First-principles data

With rev-vdW-DF2//r²SCAN+rVV10, we obtain for the reaction Ru(EtCp)(dmpd) → C14H19Ru* + H* (by C-H scission; Ru(EtCp)(dmpd) = (2,4-dimethylpentadienyl)(ethylcyclopentadienyl)ruthenium) at a full inhibitor layer of 3-hexyne (bound by hexyne → C6H9* + ½ H2; 2.7 per nm²), less one molecule per cell, on pristine Cu(111) (1.48 nm² cell) (remark: not checked against measurements; an unconfirmed saddle; the inhibitors move aside, over an unknown barrier) a transition-state energy (relative to the separated reactants) of 0.95 eV, an activation barrier (from the adsorbed state) of 1.77 eV and a shift of the transition-state energy by the inhibitor (inhibited less uninhibited surface, each at its best site) of 0.62 eV.

Calculations on the reaction Mo(CO)6 → Mo(CO)5* + CO* at a full inhibitor layer of CF3COOH (bound by CF3COOH → C2O2F3* + ½ H2; 5.6 per nm²) on bare TiN(100) (1.78 nm² cell) with optB88-vdW//r²SCAN+rVV10 (remark: not checked against measurements; a surface atom is drawn up, over an unknown barrier; from a constrained structure, not a true saddle) yield a transition-state energy (relative to the separated reactants) of 4.23 eV, an activation barrier (from the adsorbed state) of 4.68 eV and a shift of the transition-state energy by the inhibitor (inhibited less uninhibited surface, each at its best site) of 5.05 eV.

Calculations on the reaction [C6H5O3P]H* + HfCl4 → [C6H5O3P]HfCl3* + HCl at a full inhibitor layer of phenylphosphonic acid (bound by PhPO3H2 + OH* → PC6H5O3* + H* + H2O; 3.3 per nm²), less one molecule per cell, on amorphous HfO₂ with 6.7 OH per 100 Å² of surface (1.19 nm² cell) with HSE06-D3(BJ)//r²SCAN+rVV10 (remark: not checked against measurements; one patch of a glass that a learned potential made) yield a transition-state energy (relative to the separated reactants) of -0.98 eV, an activation barrier (from the adsorbed state) of 0.68 eV, a reaction energy (from the separated reactants to the adsorbed products) of -1.26 eV and a reaction energy (from the separated reactants to the separated products) of -0.96 eV.

Calculations on the reaction Si-H* + Ru(EtCp)2 → Si-Ru(EtCp)* + EtCpH (Ru(EtCp)2 = bis(ethylcyclopentadienyl)ruthenium) at a full inhibitor layer of butanethiol (bound by BuSH + NH2* → C4H9S* + NH3; 3.4 per nm²) on (2×1)-reconstructed Si(100) with each dimer capped by one NH₂ and one H (NH₂ groups all on the same side of the row) (1.18 nm² cell) with r²SCAN+rVV10 (remark: not checked against measurements) yield a transition-state energy (relative to the separated reactants) of 1.85 eV, an activation barrier (from the adsorbed state) of 2.54 eV, a reaction energy (from the separated reactants to the adsorbed products) of 1.65 eV and a reaction energy (from the separated reactants to the separated products) of 1.30 eV.